First-principles data

PdCu6Zn (#187), silver substitutional on zinc (Ag_Zn), 1 out of 6 | PBEsol | density of electronic states g(E) within roughly 0.4 eV on either side of the Fermi level 0.328 states/eV per atom
BaAgF6 (#166) | r2SCAN | E_form -2.24 eV atom⁻¹
TaNb3Ru12 (Im-3m) | optB88-vdW | theoretical band-gap energy 0.00 eV
La3Pt2In3 (#189), calcium substitutional on lanthanum (Ca_La), 1 out of 9 | SCAN+rVV10 | density of electronic states g(E) within roughly 0.4 eV on either side of the Fermi level 0.582 states/eV per atom
NiGaF6 (R-3), (10-10) surface, 7.1 Å film | BEEF-vdW | net magnetization 0.23 μ_B/atom
rock-salt ScSe (Fm-3m), Te substituting for Se, 1 in 16 | PBEsol | density of electronic states g(E) within roughly 0.4 eV on either side of the Fermi level 0.614 states/eV per atom
α-tungsten carbide, chromium substitutional on tungsten (Cr_W), 1 out of 18 | r2SCAN | density of electronic states g(E) within roughly 0.4 eV on either side of the Fermi level 0.160 states/eV per atom
(100)-oriented K2NiF4-type dicalcium silicate surface (#139), 5.3 Å thick | LDA | E_vac − E_CBM 1.64 eV
MgScRhPt (F-43m), neutral Pt vacancy, 32-atom cell | r2SCAN+SOC | density of electronic states g(E) within roughly 0.4 eV on either side of the Fermi level 0.412 states/eV per atom
(001)-oriented Au5Cu2 surface (#15), 10.9 Å thick | PBEsol (remark: doubtful: the cells may differ in a second way, such as a distortion that only some of them made, so their differences needn't come from the stated change) | surface energy γ 1.21 J/m²
9R-barium ruthenate, zinc substitutional on ruthenium (Zn_Ru) (site 2 of 2), 1 out of 6 | HSE06 | substitution energy E_sub 0.47 eV
(101)-oriented Ge2Si surface (#141), 11.6 Å layer with hydrogen surface passivation | r2SCAN | E_vac − E_CBM 3.32 eV